Computed values

| compound | system | method | remark | result |
|---|---|---|---|---|
| gaseous CrO2(OEt)2 | name: diethoxodioxochromium | B2GP-PLYP-D3(BJ)//ωB97X-D3(BJ) | not checked against measurements; the double hybrid and the other functionals disagree | vertical electron affinity (VEA) 0.37 eV |
| gaseous V(NtBu)H3 | name: (tert-butylimido)trihydridovanadium | ωB97M-V//ωB97X-D3(BJ) | not checked against measurements | vertical electron affinity (VEA) 1.14 eV; EA (adiabatic) 1.84 eV |
| gaseous CoF(iPr-amd) | name: (N,N'-diisopropylacetamidinato)fluorocobalt | ωB97M-V//ωB97X-D3(BJ) | not checked against measurements | vertical electron affinity (VEA) 0.32 eV; EA (adiabatic) 0.74 eV |
| gaseous CoCp(PF3) | name: (cyclopentadienyl)(trifluorophosphine)cobalt | ωB97M-V//ωB97X-D3(BJ) | not checked against measurements; spin-contaminated | vertical electron affinity (VEA) 0.45 eV |